{"formula": "ZrTaRh2", "sg": "Amm2, no. 38", "xc": "r2SCAN meta-GGA", "Im ε_inter at ħω = 3 eV": 18, "Im ε_inter at ħω = 5 eV": 15}
{"formula": "TaNbTe4", "sg": "P-6m2, no. 187", "xc": "r²SCAN+rVV10", "Im ε_inter at ħω = 3 eV": 10, "Im ε_inter at ħω = 5 eV": 12}
{"formula": "Y3ScCSb2", "sg": "Immm, no. 71", "xc": "r2SCAN meta-GGA", "Im ε_inter at ħω = 0.5 eV": 30, "Im ε_inter at ħω = 0.75 eV": 20, "Im ε_inter at ħω = 1 eV": 16, "Im ε_inter at ħω = 1.25 eV": 11, "Im ε_inter at ħω = 1.5 eV": 9.8, "Im ε_inter at ħω = 2 eV": 6.8}
{"formula": "BaYPd8B2", "sg": "P6/mmm", "xc": "r2SCAN meta-GGA", "Im ε_inter at ħω = 0.5 eV": 61, "Im ε_inter at ħω = 0.75 eV": 63, "Im ε_inter at ħω = 1 eV": 36, "Im ε_inter at ħω = 1.25 eV": 26, "Im ε_inter at ħω = 1.5 eV": 20, "Im ε_inter at ħω = 2 eV": 22}
{"formula": "Ba2Mo2N5", "sg": "C2/m, no. 12", "xc": "r2SCAN meta-GGA", "Im ε_inter at ħω = 0.5 eV": 0.00, "Im ε_inter at ħω = 0.75 eV": 0.28, "Im ε_inter at ħω = 1 eV": 1.3, "Im ε_inter at ħω = 1.25 eV": 2.3, "Im ε_inter at ħω = 1.5 eV": 3.0, "Im ε_inter at ħω = 2 eV": 5.7}
{"formula": "Y2Cu4ZnGe3", "sg": "P-4m2, no. 115", "xc": "r2SCAN meta-GGA", "Im ε_inter at ħω = 0.5 eV": 77, "Im ε_inter at ħω = 0.75 eV": 42, "Im ε_inter at ħω = 1 eV": 26, "Im ε_inter at ħω = 1.25 eV": 18, "Im ε_inter at ħω = 1.5 eV": 14, "Im ε_inter at ħω = 2 eV": 12}
{"formula": "Fe6NiIr", "sg": "P4/mmm, no. 123", "xc": "r2SCAN meta-GGA", "Im ε_inter at ħω = 0.5 eV": 77, "Im ε_inter at ħω = 0.75 eV": 80, "Im ε_inter at ħω = 1 eV": 42, "Im ε_inter at ħω = 1.25 eV": 33, "Im ε_inter at ħω = 1.5 eV": 31, "Im ε_inter at ħω = 2 eV": 22}
{"formula": "YNiC", "sg": "P42/mmc, no. 131", "xc": "r2SCAN meta-GGA", "Im ε_inter at ħω = 3 eV": 10, "Im ε_inter at ħω = 5 eV": 5.2}
{"formula": "Cu5AuZn2", "sg": "Pbam, no. 55", "xc": "r2SCAN meta-GGA", "Im ε_inter at ħω = 3 eV": 8.3, "Im ε_inter at ħω = 5 eV": 5.4}
{"formula": "CuIn5", "sg": "P4/mmm", "xc": "r2SCAN meta-GGA", "Im ε_inter at ħω = 3 eV": 4.5, "Im ε_inter at ħω = 5 eV": 1.6}
{"formula": "Ta3Al2C", "sg": "P4132, no. 213", "xc": "r2SCAN meta-GGA", "Im ε_inter at ħω = 3 eV": 17, "Im ε_inter at ħω = 5 eV": 11}
{"formula": "Co2Pd", "sg": "Fd-3m, no. 227", "xc": "r2SCAN meta-GGA", "Im ε_inter at ħω = 0.5 eV": 74, "Im ε_inter at ħω = 0.75 eV": 29, "Im ε_inter at ħω = 1 eV": 22, "Im ε_inter at ħω = 1.25 eV": 21, "Im ε_inter at ħω = 1.5 eV": 14, "Im ε_inter at ħω = 2 eV": 25}